DFT results

Zn5Rh6B(001) slab (Immm), 6.1-Å-thick slab by r2SCAN → density of states within about 0.2 eV of the Fermi energy 0.802 states/eV per atom
InZn2Au2 (I4/mmm), neutral point defect Zn_In, periodic cell with 25 atoms by HSEsol → density of states within about 0.4 eV of the Fermi energy 0.285 states/eV per atom
AlGaTe3 (Cc) by PBEsol → me* 0.21 m_e
InGa2TeSe2 (Cm), sheet, 2 layers by PBE0@PBE → calculated band gap 2.37 eV